Simulation summary

subsurface interstitial F under the Si-terminated PtSi(011) surface, axes b < a < c, 1.3 F atoms/nm², most stable site up to 2.37 Å deep; rev-vdW-DF2; maximum host-atom displacement Δr_max 1.01 angstrom; host deformation energy 1.17 eV
subsurface interstitial F under the Si-terminated tetragonal WSi2(112) surface, the most weakly bound atom of an adsorbed layer of 4.8 F atoms/nm² (4 per cell), with the others left on the surface, most stable site up to 2.15 Å deep; rev-vdW-DF2 (remark: a host atom moved far off its site); maximum displacement d_max of any host atom in response to all F in the supercell 1.27 angstrom; lattice distortion energy of the host per cell, induced by all F atoms together 1.92 eV
subsurface B_i below the stepped Ru(10-15) surface, B areal density 1.0 nm⁻², energetically preferred site between 2.15 and 4.3 Å deep; rev-vdW-DF2; maximum host-atom displacement Δr_max 0.17 angstrom; host deformation energy 0.90 eV
saddle point for O migration into the Si-terminated (021) surface of ZrSi2, axes c < a < b, 1.6 O atoms/nm², between its most stable site on the surface and that up to 2.58 Å deep; rev-vdW-DF2; maximum host-atom displacement Δr_max 0.43 angstrom; host deformation energy 1.07 eV